Computed values

amorphous oxide with a metal composition of In:Ga:Zn = 2:1:1, O atom (of a hydroxyl; neighbours In at 2.24 Å (which has 5 O), In at 2.35 Å (6 O), In at 2.48 Å (4 O); H at 0.968 Å; 0.97 Å from the defect) at interstitial H (charge -1; as a hydroxyl; nearest metals In at 2.7 Å, In at 2.8 Å, In at 2.9 Å, Ga at 2.9 Å and Ga at 2.9 Å) by r2SCAN ΔSCF (remark: a learned potential made the glass; metals trap two of the electrons, and in HSE06 such forms are almost never as stable as charge +1; includes a lasting rearrangement of the glass; without the cell's charged background, about 0.2 eV higher per unit of positive charge) => core-level O 1s binding-energy shift (relative to its element's mean in the defect-free film) 1.54 eV
β-gallium(III) oxide, Sb substituting for Ga (Sb_{Ga}), charge +2, on the Ga site with 6 O at 1.94 to 2.07 Å, atom: O with 3 Ga at 1.93 to 2.19 Å and 1 Sb at 2.02 Å, 2.0 Å from the defect by PBEsol ΔSCF on r2SCAN geometries (remark: such values missed their lab check) => core-level O 1s binding-energy shift (relative to the same site in the perfect crystal) 1.30 eV, core-level O 1s binding-energy shift (relative to the mean over O's sites in the perfect crystal) 1.41 eV